DFT results

When Hf3TeO8 [P21/c] is calculated with DFT-HSE06, the theoretical bandgap energy is 4.14 eV.
We ran DFT-HSE06 on InGa2O3N [No. 46] and found that its theoretical bandgap energy is 2.14 eV.
When W2O3(BO3)2 [No. 167] is calculated with DD-r2SCANH with spin-orbit coupling, the theoretical bandgap energy is 3.93 eV.
We ran G0W0 with spin-orbit coupling on CdZn2Te3 [No. 9] and found that its theoretical bandgap energy is 1.96 eV.
When lanthanum gadolinium oxide (LaGdO3) [No. 156] is calculated with DFT-HSE06, the theoretical bandgap energy is 5.28 eV.
We ran G0W0 with spin-orbit coupling on ordered W1.5Mo0.5S7 [No. 156] and found that its theoretical bandgap energy is 1.54 eV.
We ran DFT-r2SCAN on NiIn5Nb6O24 [No. 2] and found that its theoretical bandgap energy is 0.60 eV.
We ran DFT-HSE06 on NaAcS2 [No. 166] and found that its theoretical bandgap energy is 3.60 eV.